DFT results

## aminated monoclinic HfO2(001), with 3.8 bridging NH2 and 3.8 bridging OH per nm², surface Hf atom (bonded to 6 O, and to O of the adsorbate; 1.6 Å below the adsorbate-free surface's top heavy atom) beside reacted CoCp(CO)2 (turned into C7H7CoNO2 (with NH2 from the slab, on Hf)), coverage 0.95 per nm²
PBEsol ΔSCF on r2SCAN+rVV10 geometries results
remark: its lab check passed, but had no case like this; the surface is metastable, as it has a lower form; its calibration, in a metal, may not carry over; other products may be lower; less sure, as electrons probably drifted into a level that the hole pulls down; less sure for a transition metal in a compound
Hf 4f7/2 binding energy (referenced to the vacuum level of the adsorbate-free surface, calibrated to one measured line): 20.45 eV